First-principles data

The DFT code (rVV10) predicts that Mg2(difluoroterephthalate)(difluoroterephthalate)(dabco) has a binding of CF4 of 26.5 kJ/mol, a binding of CHF3 of 37.3 kJ/mol, a largest sphere that fits of 9.19 Å and a largest sphere that passes of 7.5 Å.

r2SCAN-D4 gives Rh2(fumarate)(terephthalate)(dabco) a binding of CF4 of 24.4 kJ/mol, a binding of NF3 of 20.8 kJ/mol, a density of 1.04 g/cm³ and a largest sphere that passes of 5.5 Å.

r2SCAN-D4 predicts that Rh2(difluoroterephthalate)(fumarate)(dabco) at −1% strain has a binding of CF4 of 25.5 kJ/mol, a density of 1.13 g/cm³, a largest sphere that fits of 7.18 Å and a largest sphere that passes of 5.5 Å.